Relaxed structures from a DFT study of the reaction CH3* + H* → CH4(g) (recombinative desorption) at facing atoms of two dimer rows (Si-CH3 and Ge-H) on otherwise clean Si(001)-2×1

They can include metastable forms, forms that only their symmetry keeps from distorting, and reference structures, such as a clean host or a free molecule. Many lattices were held, and may come from another functional. Learned potentials proposed many of the starting structures, and made any amorphous part.

A slab (1 C, 1 Ge, 36 H and 111 Si atoms), relaxed in r2SCAN+rVV10 with the first 64 atoms held:
149
Lattice="15.3748 0 0 0 15.3748 0 0 0 25" pbc="T T F"
H 1.922 0.789 6
H 5.766 0.789 6
H 9.609 0.789 6
H 13.453 0.789 6
H 1.922 3.055 6
H 5.766 3.055 6
H 9.609 3.055 6
H 13.453 3.055 6
H 1.922 4.633 6
H 5.766 4.633 6
H 9.609 4.633 6
H 13.453 4.633 6
H 1.922 6.899 6
H 5.766 6.899 6
H 9.609 6.899 6
H 13.453 6.899 6
H 1.922 8.476 6
H 5.766 8.476 6
H 9.609 8.476 6
H 13.453 8.476 6
H 1.922 10.742 6
H 5.766 10.742 6
H 9.609 10.742 6
H 13.453 10.742 6
H 1.922 12.32 6
H 5.766 12.32 6
H 9.609 12.32 6
H 13.453 12.32 6
H 1.922 14.586 6
H 5.766 14.586 6
H 9.609 14.586 6
H 13.453 14.586 6
Si 1.922 1.922 6.968
Si 5.766 1.922 6.968
Si 9.609 1.922 6.968
Si 13.453 1.922 6.968
Si 1.922 5.766 6.968
Si 5.766 5.766 6.968
Si 9.609 5.766 6.968
Si 13.453 5.766 6.968
Si 1.922 9.609 6.968
Si 5.766 9.609 6.968
Si 9.609 9.609 6.968
Si 13.453 9.609 6.968
Si 1.922 13.453 6.968
Si 5.766 13.453 6.968
Si 9.609 13.453 6.968
Si 13.453 13.453 6.968
Si 0 1.922 8.327
Si 3.844 1.922 8.327
Si 7.687 1.922 8.327
Si 11.531 1.922 8.327
Si 0 5.766 8.327
Si 3.844 5.766 8.327
Si 7.687 5.766 8.327
Si 11.531 5.766 8.327
Si 0 9.609 8.327
Si 3.844 9.609 8.327
Si 7.687 9.609 8.327
Si 11.531 9.609 8.327
Si 0 13.453 8.327
Si 3.844 13.453 8.327
Si 7.687 13.453 8.327
Si 11.531 13.453 8.327
Si 3.859 0 9.679
Si 7.618 0 9.679
Si 11.551 0 9.687
Si 15.316 0 9.677
Si 3.89 3.842 9.679
Si 7.663 3.847 9.691
Si 11.597 3.846 9.685
Si 15.369 3.842 9.68
Si 3.848 7.687 9.683
Si 7.613 7.687 9.679
Si 11.563 7.687 9.68
Si 15.324 7.688 9.679
Si 3.89 11.533 9.679
Si 7.663 11.527 9.691
Si 11.597 11.528 9.686
Si 15.369 11.534 9.68
Si 1.895 0.001 10.933
Si 9.573 -0.001 10.933
Si 9.641 3.847 10.949
Si 9.583 7.687 10.913
Si 1.947 3.858 10.957
Si 1.89 7.688 10.954
Si 1.946 11.519 10.957
Si 9.641 11.528 10.95
Si 5.734 0 11.136
Si 13.432 0 11.137
Si 5.776 3.837 11.131
Si 13.492 3.84 11.127
Si 5.726 7.687 11.136
Si 13.44 7.688 11.134
Si 5.775 11.537 11.131
Si 13.492 11.536 11.127
Si 1.919 1.919 12.255
Si 9.608 1.92 12.272
Si 1.934 5.77 12.284
Si 9.613 5.793 12.267
Si 1.934 9.606 12.283
Si 9.612 9.58 12.268
Si 1.919 13.458 12.256
Si 9.607 13.454 12.273
Si 5.746 1.918 12.546
Si 13.479 1.923 12.541
Si 5.694 5.756 12.531
Si 13.511 5.758 12.528
Si 5.694 9.619 12.532
Si 13.51 9.617 12.529
Si 5.745 13.457 12.545
Si 13.479 13.452 12.541
Si 7.735 5.799 13.738
Si 7.735 9.574 13.74
Si 0.123 1.823 13.8
Si 7.777 1.8 13.8
Si 3.722 2.023 13.801
Si 11.446 2.019 13.784
Si 3.695 5.711 13.813
Si 11.483 5.653 13.768
Si 0.127 5.9 13.824
Si 0.127 9.475 13.824
Si 3.695 9.665 13.813
Si 11.482 9.726 13.768
Si 3.723 13.355 13.801
Si 11.446 13.358 13.784
Si 0.122 13.552 13.801
Si 7.775 13.572 13.801
Si 2.833 0.001 14.531
Si 10.558 0.001 14.535
Si 8.686 3.814 14.516
Si 1.001 3.863 14.52
Si 1.001 11.512 14.52
Si 8.685 11.558 14.517
Si 10.738 7.689 14.556
Ge 3.08 7.688 15.038
Si 8.386 7.686 14.993
Si 10.912 3.846 15.218
Si 3.22 3.854 15.22
Si 3.22 11.523 15.219
Si 10.911 11.532 15.218
Si 0.61 0 15.259
Si 8.33 -0.001 15.26
Si 0.593 7.687 15.336
H 3.762 7.689 16.425
C 7.88 7.682 16.8
H 6.789 7.684 16.879
H 8.263 6.792 17.306
H 8.266 8.569 17.311

A slab (1 C, 1 Ge, 36 H and 111 Si atoms), relaxed in r2SCAN+rVV10 with the first 64 atoms held:
149
Lattice="15.3748 0 0 0 15.3748 0 0 0 25" pbc="T T F"
H 1.922 0.789 6
H 5.766 0.789 6
H 9.609 0.789 6
H 13.453 0.789 6
H 1.922 3.055 6
H 5.766 3.055 6
H 9.609 3.055 6
H 13.453 3.055 6
H 1.922 4.633 6
H 5.766 4.633 6
H 9.609 4.633 6
H 13.453 4.633 6
H 1.922 6.899 6
H 5.766 6.899 6
H 9.609 6.899 6
H 13.453 6.899 6
H 1.922 8.476 6
H 5.766 8.476 6
H 9.609 8.476 6
H 13.453 8.476 6
H 1.922 10.742 6
H 5.766 10.742 6
H 9.609 10.742 6
H 13.453 10.742 6
H 1.922 12.32 6
H 5.766 12.32 6
H 9.609 12.32 6
H 13.453 12.32 6
H 1.922 14.586 6
H 5.766 14.586 6
H 9.609 14.586 6
H 13.453 14.586 6
Si 1.922 1.922 6.968
Si 5.766 1.922 6.968
Si 9.609 1.922 6.968
Si 13.453 1.922 6.968
Si 1.922 5.766 6.968
Si 5.766 5.766 6.968
Si 9.609 5.766 6.968
Si 13.453 5.766 6.968
Si 1.922 9.609 6.968
Si 5.766 9.609 6.968
Si 9.609 9.609 6.968
Si 13.453 9.609 6.968
Si 1.922 13.453 6.968
Si 5.766 13.453 6.968
Si 9.609 13.453 6.968
Si 13.453 13.453 6.968
Si 0 1.922 8.327
Si 3.844 1.922 8.327
Si 7.687 1.922 8.327
Si 11.531 1.922 8.327
Si 0 5.766 8.327
Si 3.844 5.766 8.327
Si 7.687 5.766 8.327
Si 11.531 5.766 8.327
Si 0 9.609 8.327
Si 3.844 9.609 8.327
Si 7.687 9.609 8.327
Si 11.531 9.609 8.327
Si 0 13.453 8.327
Si 3.844 13.453 8.327
Si 7.687 13.453 8.327
Si 11.531 13.453 8.327
Si 3.907 0 9.678
Si 7.671 0 9.683
Si 11.594 0 9.679
Si 15.358 0 9.684
Si 3.859 3.843 9.685
Si 7.639 3.842 9.682
Si 11.548 3.842 9.683
Si 15.326 3.842 9.683
Si 3.893 7.687 9.682
Si 7.663 7.688 9.681
Si 11.581 7.687 9.683
Si 15.351 7.687 9.682
Si 3.86 11.532 9.685
Si 7.638 11.532 9.682
Si 11.549 11.533 9.683
Si 15.325 11.532 9.682
Si 1.955 0.001 10.935
Si 9.641 0.001 10.935
Si 1.937 7.687 10.947
Si 9.625 7.689 10.945
Si 1.9 3.849 10.961
Si 9.59 3.846 10.958
Si 1.899 11.525 10.959
Si 9.59 11.53 10.956
Si 5.792 0 11.135
Si 13.479 0.001 11.138
Si 5.745 3.831 11.123
Si 13.431 3.829 11.123
Si 5.781 7.689 11.131
Si 13.469 7.687 11.132
Si 5.745 11.544 11.124
Si 13.431 11.546 11.123
Si 1.928 1.915 12.271
Si 9.613 1.915 12.268
Si 1.891 5.782 12.284
Si 9.575 5.779 12.277
Si 1.891 9.593 12.283
Si 9.575 9.599 12.277
Si 1.925 13.459 12.267
Si 9.612 13.461 12.268
Si 5.764 1.917 12.543
Si 13.449 1.919 12.548
Si 13.47 5.747 12.517
Si 5.784 5.751 12.517
Si 5.784 9.625 12.519
Si 13.471 9.627 12.516
Si 5.763 13.458 12.545
Si 13.451 13.457 12.547
Si 3.745 1.793 13.808
Si 11.424 1.803 13.807
Si 0.103 2.015 13.797
Si 7.79 2.014 13.792
Si 0.092 5.682 13.795
Si 7.782 5.69 13.793
Si 3.764 5.768 13.751
Si 11.447 5.781 13.752
Si 3.762 9.604 13.752
Si 11.449 9.593 13.751
Si 0.092 9.691 13.795
Si 7.784 9.687 13.795
Si 0.104 13.361 13.796
Si 7.79 13.361 13.794
Si 3.74 13.58 13.806
Si 11.426 13.575 13.805
Si 1 0.001 14.538
Si 8.681 0 14.538
Si 2.823 3.794 14.52
Si 10.498 3.807 14.529
Si 2.82 11.578 14.519
Si 10.505 11.57 14.525
Si 0.595 7.687 14.89
Si 8.349 7.688 14.871
Si 10.729 7.688 14.911
Ge 3.035 7.685 15.009
Si 0.608 3.843 15.222
Si 8.28 3.845 15.219
Si 0.606 11.531 15.222
Si 8.29 11.531 15.217
Si 3.225 -0.001 15.276
Si 10.904 0 15.27
H 5.526 8.732 16.545
C 5.944 8.873 17.544
H 6.599 9.745 17.539
H 6.515 7.987 17.82
H 5.133 9.024 18.257

A slab (1 C, 1 Ge, 36 H and 111 Si atoms), relaxed in r2SCAN+rVV10 with the first 64 atoms held:
149
Lattice="15.3748 0 0 0 15.3748 0 0 0 25" pbc="T T F"
H 1.922 0.789 6
H 5.766 0.789 6
H 9.609 0.789 6
H 13.453 0.789 6
H 1.922 3.055 6
H 5.766 3.055 6
H 9.609 3.055 6
H 13.453 3.055 6
H 1.922 4.633 6
H 5.766 4.633 6
H 9.609 4.633 6
H 13.453 4.633 6
H 1.922 6.899 6
H 5.766 6.899 6
H 9.609 6.899 6
H 13.453 6.899 6
H 1.922 8.476 6
H 5.766 8.476 6
H 9.609 8.476 6
H 13.453 8.476 6
H 1.922 10.742 6
H 5.766 10.742 6
H 9.609 10.742 6
H 13.453 10.742 6
H 1.922 12.32 6
H 5.766 12.32 6
H 9.609 12.32 6
H 13.453 12.32 6
H 1.922 14.586 6
H 5.766 14.586 6
H 9.609 14.586 6
H 13.453 14.586 6
Si 1.922 1.922 6.968
Si 5.766 1.922 6.968
Si 9.609 1.922 6.968
Si 13.453 1.922 6.968
Si 1.922 5.766 6.968
Si 5.766 5.766 6.968
Si 9.609 5.766 6.968
Si 13.453 5.766 6.968
Si 1.922 9.609 6.968
Si 5.766 9.609 6.968
Si 9.609 9.609 6.968
Si 13.453 9.609 6.968
Si 1.922 13.453 6.968
Si 5.766 13.453 6.968
Si 9.609 13.453 6.968
Si 13.453 13.453 6.968
Si 0 1.922 8.327
Si 3.844 1.922 8.327
Si 7.687 1.922 8.327
Si 11.531 1.922 8.327
Si 0 5.766 8.327
Si 3.844 5.766 8.327
Si 7.687 5.766 8.327
Si 11.531 5.766 8.327
Si 0 9.609 8.327
Si 3.844 9.609 8.327
Si 7.687 9.609 8.327
Si 11.531 9.609 8.327
Si 0 13.453 8.327
Si 3.844 13.453 8.327
Si 7.687 13.453 8.327
Si 11.531 13.453 8.327
Si 3.907 0 9.679
Si 7.669 0 9.684
Si 11.591 0 9.679
Si 15.358 0 9.685
Si 3.86 3.842 9.685
Si 7.634 3.842 9.681
Si 11.546 3.842 9.684
Si 15.323 3.842 9.685
Si 3.896 7.687 9.682
Si 7.663 7.687 9.681
Si 11.585 7.687 9.676
Si 15.35 7.687 9.679
Si 3.86 11.532 9.685
Si 7.634 11.532 9.682
Si 11.546 11.533 9.684
Si 15.322 11.532 9.685
Si 1.954 0 10.936
Si 9.638 0 10.937
Si 1.938 7.688 10.938
Si 9.632 7.687 10.933
Si 1.899 3.845 10.958
Si 9.585 3.847 10.952
Si 1.898 11.529 10.958
Si 9.585 11.527 10.953
Si 5.791 0 11.14
Si 13.476 0 11.136
Si 5.743 3.835 11.128
Si 13.428 3.834 11.128
Si 5.781 7.687 11.135
Si 13.469 7.688 11.129
Si 5.743 11.54 11.128
Si 13.428 11.541 11.129
Si 1.923 1.915 12.272
Si 9.606 1.917 12.269
Si 1.897 5.777 12.27
Si 9.575 5.778 12.264
Si 1.897 9.598 12.271
Si 9.575 9.597 12.265
Si 1.924 13.459 12.271
Si 9.607 13.458 12.268
Si 5.761 1.92 12.549
Si 13.443 1.918 12.546
Si 5.788 5.752 12.528
Si 13.467 5.756 12.523
Si 5.788 9.622 12.527
Si 13.468 9.618 12.523
Si 5.761 13.455 12.549
Si 13.444 13.457 12.547
Si 3.751 5.776 13.747
Si 3.751 9.599 13.748
Si 3.739 1.793 13.812
Si 11.419 1.804 13.807
Si 0.096 2.01 13.795
Si 7.787 2.02 13.801
Si 0.102 5.693 13.788
Si 7.802 5.72 13.792
Si 11.439 5.8 13.754
Si 11.439 9.575 13.755
Si 0.103 9.681 13.79
Si 7.802 9.654 13.792
Si 0.097 13.364 13.794
Si 7.788 13.353 13.801
Si 3.739 13.582 13.811
Si 11.419 13.57 13.807
Si 0.993 0 14.543
Si 8.676 0 14.544
Si 2.813 3.795 14.522
Si 10.498 3.815 14.529
Si 2.814 11.58 14.522
Si 10.498 11.559 14.529
Si 0.628 7.687 14.901
Si 10.703 7.687 14.926
Ge 3.055 7.687 15.031
Si 8.299 7.687 15.002
Si 0.598 3.844 15.212
Si 8.283 3.862 15.216
Si 0.599 11.53 15.212
Si 8.283 11.512 15.216
Si 3.219 0 15.284
Si 10.902 0 15.27
H 3.631 7.688 16.455
H 6.539 7.684 16.74
C 7.633 7.688 16.761
H 7.968 6.801 17.305
H 7.962 8.58 17.3

A slab (1 Ge, 32 H and 111 Si atoms, net moment 2 μB), relaxed in r2SCAN+rVV10 with the first 64 atoms held:
144
Lattice="15.3748 0 0 0 15.3748 0 0 0 25" pbc="T T F"
H 1.922 0.789 6
H 5.766 0.789 6
H 9.609 0.789 6
H 13.453 0.789 6
H 1.922 3.055 6
H 5.766 3.055 6
H 9.609 3.055 6
H 13.453 3.055 6
H 1.922 4.633 6
H 5.766 4.633 6
H 9.609 4.633 6
H 13.453 4.633 6
H 1.922 6.899 6
H 5.766 6.899 6
H 9.609 6.899 6
H 13.453 6.899 6
H 1.922 8.476 6
H 5.766 8.476 6
H 9.609 8.476 6
H 13.453 8.476 6
H 1.922 10.742 6
H 5.766 10.742 6
H 9.609 10.742 6
H 13.453 10.742 6
H 1.922 12.32 6
H 5.766 12.32 6
H 9.609 12.32 6
H 13.453 12.32 6
H 1.922 14.586 6
H 5.766 14.586 6
H 9.609 14.586 6
H 13.453 14.586 6
Si 1.922 1.922 6.968
Si 5.766 1.922 6.968
Si 9.609 1.922 6.968
Si 13.453 1.922 6.968
Si 1.922 5.766 6.968
Si 5.766 5.766 6.968
Si 9.609 5.766 6.968
Si 13.453 5.766 6.968
Si 1.922 9.609 6.968
Si 5.766 9.609 6.968
Si 9.609 9.609 6.968
Si 13.453 9.609 6.968
Si 1.922 13.453 6.968
Si 5.766 13.453 6.968
Si 9.609 13.453 6.968
Si 13.453 13.453 6.968
Si 0 1.922 8.327
Si 3.844 1.922 8.327
Si 7.687 1.922 8.327
Si 11.531 1.922 8.327
Si 0 5.766 8.327
Si 3.844 5.766 8.327
Si 7.687 5.766 8.327
Si 11.531 5.766 8.327
Si 0 9.609 8.327
Si 3.844 9.609 8.327
Si 7.687 9.609 8.327
Si 11.531 9.609 8.327
Si 0 13.453 8.327
Si 3.844 13.453 8.327
Si 7.687 13.453 8.327
Si 11.531 13.453 8.327
Si 3.908 0 9.679
Si 7.673 0 9.685
Si 11.594 0 9.679
Si 15.357 0 9.683
Si 3.859 3.844 9.686
Si 7.634 3.84 9.677
Si 11.551 3.84 9.678
Si 15.325 3.843 9.684
Si 3.898 7.687 9.686
Si 7.666 7.687 9.684
Si 11.58 7.687 9.685
Si 15.352 7.687 9.685
Si 3.859 11.531 9.686
Si 7.635 11.535 9.677
Si 11.551 11.535 9.677
Si 15.325 11.531 9.684
Si 1.953 0 10.933
Si 9.643 0 10.941
Si 9.589 3.84 10.937
Si 1.941 7.687 10.947
Si 9.589 11.535 10.937
Si 1.899 3.85 10.962
Si 9.626 7.688 10.951
Si 1.899 11.524 10.961
Si 5.793 0 11.137
Si 13.478 0 11.137
Si 5.746 3.831 11.125
Si 13.43 3.832 11.125
Si 5.788 7.688 11.14
Si 13.468 7.687 11.136
Si 5.746 11.544 11.125
Si 13.43 11.543 11.125
Si 1.924 1.915 12.268
Si 9.607 1.921 12.266
Si 1.893 5.782 12.286
Si 9.578 5.759 12.262
Si 1.894 9.593 12.286
Si 9.579 9.616 12.263
Si 1.924 13.46 12.267
Si 9.608 13.454 12.264
Si 5.763 1.918 12.547
Si 13.449 1.919 12.546
Si 5.791 5.747 12.527
Si 13.467 5.749 12.525
Si 5.79 9.628 12.527
Si 13.467 9.625 12.524
Si 5.763 13.457 12.547
Si 13.449 13.456 12.546
Si 3.739 1.793 13.805
Si 11.424 1.803 13.805
Si 0.101 2.014 13.796
Si 7.789 2.02 13.798
Si 0.094 5.688 13.798
Si 7.8 5.655 13.795
Si 3.766 5.771 13.758
Si 11.436 5.774 13.753
Si 3.765 9.606 13.758
Si 11.437 9.601 13.754
Si 0.094 9.687 13.797
Si 7.801 9.719 13.795
Si 0.102 13.36 13.795
Si 7.79 13.354 13.797
Si 3.738 13.583 13.805
Si 11.424 13.573 13.804
Si 0.995 -0.001 14.54
Si 8.678 0 14.531
Si 2.819 3.796 14.52
Si 10.491 3.797 14.538
Si 2.816 11.581 14.52
Si 10.491 11.578 14.538
Si 8.394 7.687 14.795
Si 0.603 7.688 14.901
Si 10.699 7.687 14.874
Ge 3.044 7.688 15.018
Si 0.605 3.843 15.221
Si 0.602 11.531 15.222
Si 3.221 0 15.276
Si 10.902 0 15.265
Si 8.275 3.833 15.258
Si 8.277 11.541 15.257
